With r²SCAN, we obtain for ordered Hf0.5Ti0.5O2 (space group P-42_1m) a directionally averaged hole effective mass (harmonic mean) of 2.222 m_e.
With GLLB-SC, we obtain for HfZrTi2O8 (space group Cm) (remark: doubtful) a directionally averaged hole effective mass (harmonic mean) of 1.161 m_e.
Calculations on Li3POSe3 (space group Cm) with r²SCAN yield a directionally averaged hole effective mass (harmonic mean) of 1.053 m_e.
With r²SCAN, we obtain for PbBa2S3 (space group P-3m1) (remark: doubtful) a directionally averaged hole effective mass (harmonic mean) of 0.558 m_e.